Computed values

- diamond-cubic Ge (Fd-3m), In on Ge's site next to interstitial F, in its lowest form at each charge: HSE06 (remark: the pair may not be bound; it may have changed its form) Fermi level above E$_{V}$ at which the stable charge state changes between 0 and -2, for the lowest-energy defect orientation at +1% strain under uniaxial stress along [110] 0.568 eV